We ran r²SCAN with HSE06 band edges on interstitial magnesium (Mgᵢ) in wolframite-type MgWO₄ in P2/c, no. 13 (remark: further charges may be stable) and found that its photoluminescence linewidth at 300 K for recombination of a valence-band hole with the defect in charge state +1 is 0.48 eV.